Simulation summary

According to GAM, a neutral tantalum-site vacancy in tetragonal Nb₅Ta₂ (I4/mmm) (supercell of 35 atoms, under niobium-rich conditions) (remark: doubtful: it includes the strain energy of another functional's geometry) has an E_f of 4.3 eV.
At the GGA-PBEsol level, a neutral fluorine-site vacancy (site 1 of 3) in monoclinic F₃KOTe (P2₁) (24-site supercell, all Δμ = 0 relative to the elemental phases) shows an E_f of 4.3 eV.
At the GGA-PBEsol level, a neutral strontium-on-indium antisite in cubic InPd₄Sr (F4̄3m) (24-site supercell, all Δμ = 0 relative to the elemental phases) shows an E_f of -0.7 eV.
According to WC, a neutral oxygen interstitial in monoclinic NbO₄Y (P2/c) (24-site supercell, all Δμ = 0 relative to the elemental phases) (remark: doubtful: it includes the strain energy of another functional's geometry) has an E_f of 1.1 eV.
At the HSE level, a neutral Zn vacancy (next to 3 S and 1 Te) in HgZn3STe3 (P3m1) (32-atom cell, from the pure elements) (remark: doubtful: it includes the strain energy of another functional's geometry) shows an E_f of 2.8 eV.
At the GGA-PBEsol level, a neutral yttrium-site vacancy (next to 2 Sn and 4 Te) in tetragonal SnTe₄Y₅ (I4/m) (30-site supercell, all Δμ = 0 relative to the elemental phases) shows an E_f of 1.9 eV.
According to MACE-MPA-0 (machine-learned potential), a neutral Ba vacancy (next to 2 Se and 4 Te) in Ba4SeTe3 (Cmmm) (32-atom cell, from the pure elements) has an E_f of 4.2 eV.
According to PET-MAD-S 1.6 (machine-learned potential), a neutral Se vacancy (4-fold site) in Ca2SnSe4 (Cmmm) (28-atom cell, from the pure elements) has an E_f of 1.8 eV.